Q: What does r2SCAN give for a La substitutional on Hf in orthorhombic HfO2 in #29 (net spin moment: 1 μB for charge 0, 0 μB for charge -1) (remark: the same atoms are lower as another defect; such energies were too low in their lab check)?
A: The classical (Franck-Condon) emission energy for radiative electron capture at charge 0 is 3.65 eV and the optical ionization energy (vertical) for hole detrapping from charge 0 is 1.29 eV.

Task: estimate the DD-r2SCAN result for Se on O's site in monoclinic ZrO2 in P21/c (on the O site with 3 Zr neighbours at a mean 2.09 Å, net spin 0 μB at charge 0 and 1 μB at charge -1) (remark: the host also self-traps holes; such values missed their lab check).
Answer: photon energy of vertical emission on hole capture at charge -1, if radiative 4.58 eV

Q: What does DD-r2SCAN give for an Y substitutional on Si in 4H-SiC (quasi-cubic Si site, spin moment 0 μB in charge state +1 and 1 μB in charge state 0) (remark: the spin is unsure; may be a broken-symmetry spin state; such values missed their lab check)?
A: The classical (Franck-Condon) emission energy for radiative electron capture at charge +1 is 2.67 eV and the optical ionization energy (vertical) for hole detrapping from charge +1 is 0.83 eV.

Q: What does HISS give for a Rh substitutional on Hf in ordered Hf0.5Zr0.5O2 in #7 (spin-polarized, total moment 1 μB at charge state -2 and 0 μB at charge state -3, not the lowest-energy structure but a metastable one at charge state -2) (remark: the host also self-traps holes; such values missed their lab check)?
A: The photon energy of vertical emission on hole capture at charge -3, if radiative is 3.25 eV and the optical ionization energy (vertical) for hole detrapping from charge -2 is 5.68 eV.

Q: What does HSE06 give for Sn on Y's site in cubic Y2O3 in Ia-3 (on the Y site with 6 O neighbours at a mean 2.28 Å, net spin 1 μB at charge 0 and 0 μB at charge -1) (remark: one charge is never the lowest (negative U); the host also self-traps holes; such energies were too low in their lab check)?
A: The photon energy of vertical emission on hole capture at charge -1, if radiative is 2.14 eV and the optical ionization energy (vertical) for hole detrapping from charge 0 is 4.90 eV.

Q: What does HISS give for Hg on Al's site in alpha-Al2O3 in R-3c (net spin 2 μB at charge +1 and 1 μB at charge 0) (remark: such values missed their lab check)?
A: The classical (Franck-Condon) emission energy for radiative electron capture at charge +1 is 6.29 eV, the vertical photoionization energy for electron emission from charge state 0 is 8.52 eV, the photon energy of vertical emission on hole capture at charge 0, if radiative is 0.92 eV and the optical ionization energy (vertical) for hole detrapping from charge +1 is 3.16 eV.